DFT results

LAK on r²SCAN geometries run on amorphous oxide with a metal composition of In:Ga:Zn = 2:1:3, Zn atom (bonded to 4 O; 3.72 Å from the defect) (the higher in coupling of 2 such) at an O vacancy (charge +2; the missing O was bonded to 2 In and 2 Zn; nearest metals In at 2.3 Å, In at 2.6 Å, Zn at 2.7 Å, Zn at 3.0 Å and Zn at 3.1 Å) (remark: such values missed their lab check; a learned potential made the glass) finished: nuclear quadrupole coupling constant C_Q of ⁶⁷Zn = 28.9 MHz
r²SCAN run on amorphous Ga-Zn-O with Ga:Zn = 1:5, Zn atom (bonded to 4 O; 3.71 Å from the defect) at interstitial H (charge +1; as a hydroxyl; nearest metals Ga at 2.4 Å, Zn at 2.4 Å, Zn at 2.5 Å, Ga at 2.6 Å and Zn at 2.7 Å) (remark: such values missed their lab check; a learned potential made the glass; the sign means little, as η is near 1) finished: nuclear quadrupole coupling constant C_Q of ⁶⁷Zn = 16.2 MHz, asymmetry parameter η of the electric field gradient tensor = 0.97
HSE06 on r²SCAN geometries run on amorphous In-Zn-O with In:Zn = 1:5, Zn atom (bonded to 4 O at 1.96 to 2.16 Å), quenched, defect-free, sample ID 6 (remark: such values missed their lab check; a learned potential made the glass) finished: nuclear quadrupole coupling constant C_Q of ⁶⁷Zn = -24.6 MHz
LAK on r²SCAN geometries run on amorphous Ga-Zn-O with Ga:Zn = 1:2, Zn atom (with a share of the trapped electrons; neighbours O at 1.93, 1.98 and 2.08 Å; nearest metal Zn at 2.43 Å; 1.8 Å from the defect) at an O vacancy (charge 0; the missing O was bonded to 1 Ga and 3 Zn; nearest metals Zn at 1.4 Å, Zn at 1.8 Å, Zn at 1.8 Å, Ga at 3.2 Å and Zn at 3.2 Å) (remark: such values missed their lab check; a learned potential made the glass; includes a lasting rearrangement of the glass) finished: nuclear quadrupole coupling constant C_Q of ⁶⁷Zn = 22.6 MHz, asymmetry parameter η of the electric field gradient tensor = 0.72
r²SCAN run on amorphous In-Zn oxide (In:Zn = 1:2), Zn atom (bonded to 5 O; to 4 O without the defect; 3.44 Å from the defect) at interstitial H (charge -1; as H on metal; nearest metals In at 1.8 Å, Zn at 1.9 Å, Zn at 2.1 Å, In at 2.9 Å and In at 2.9 Å) (remark: such values missed their lab check; a learned potential made the glass; usually not the lowest form at this charge) finished: nuclear quadrupole coupling constant C_Q of ⁶⁷Zn = -18.1 MHz, asymmetry parameter η of the electric field gradient tensor = 0.51
r²SCAN run on amorphous In-Zn-O with In:Zn = 1:3, Zn atom (bonded to 4 O at 1.96 to 2.04 Å) (the lower in coupling of 2 such), quenched, defect-free, sample ID 6 (remark: such values missed their lab check; a learned potential made the glass) finished: nuclear quadrupole coupling constant C_Q of ⁶⁷Zn = -18.5 MHz, asymmetry parameter η of the electric field gradient tensor = 0.74
HSE06 on r²SCAN geometries run on amorphous oxide with a metal composition of In:Ga:Zn = 1:3:6, Zn atom (with a share of the trapped electrons; neighbours O at 1.94, 1.94 and 2.37 Å; nearest metal Ga at 2.36 Å; 1.82 Å from the defect) at an O vacancy with one H 4.0 Å away (charge -1; as H on metal; the missing O was bonded to 2 Ga and 2 Zn; the metals nearest to the vacant site are Ga at 1.3 Å, Zn at 1.8 Å, Zn at 2.0 Å, Zn at 3.1 Å and Ga at 3.6 Å) (remark: such values missed their lab check; a learned potential made the glass; metals trap two of the electrons, and in HSE06 such forms are almost never as stable as charge +1; includes a lasting rearrangement of the glass) finished: nuclear quadrupole coupling constant C_Q of ⁶⁷Zn = 39.9 MHz, asymmetry parameter η of the electric field gradient tensor = 0.67
HSE06 on r²SCAN geometries run on amorphous Ga-Zn-O with Ga:Zn = 1:1, Zn atom (bonded to 4 O; 2.92 Å from the defect) at an O vacancy holding two H (charge 0; as two H on metals; the missing O was bonded to 2 Ga and 1 Zn; nearest metals Ga at 1.8 Å, Zn at 2.0 Å, Zn at 3.0 Å, Zn at 3.1 Å and Ga at 3.2 Å) (remark: such values missed their lab check; a learned potential made the glass; includes a lasting rearrangement of the glass) finished: nuclear quadrupole coupling constant C_Q of ⁶⁷Zn = -19.5 MHz